DFT results

Q: What does r²SCAN give for LiCa2Pd3(11-23) surface (R-3m)?
A: The E_surf is 1.0 J m-2.

Task: estimate the r²SCAN result for the (20-23) surface of NbZn2 (P63/mmc).
Answer: E_surf 2.2 J m-2

Q: What does r²SCAN give for the (112) surface of GeSeS (I212121)?
A: The E_surf is 0.4 J m-2.

Q: What does r²SCAN give for the (100) surface of AgCdSCl (P4/mmm)?
A: The E_surf is 0.7 J m-2.

Task: estimate the r²SCAN result for Ta2N(10-11) surface (P-31m).
Answer: E_surf 2.9 J m-2

Q: What does GGA-PBEsol give for YNi4B(11-22) surface (P6/mmm) (NSP calculation)?
A: The E_surf is 2.2 J m-2.

Task: estimate the GGA-PBEsol result for Sc3B3N(11-1) surface (C2/m).
Answer: E_surf 2.5 J m-2

Task: estimate the r²SCAN result for the (100) surface of Ca3Co4Ge4 (I-43m).
Answer: E_surf 1.4 J m-2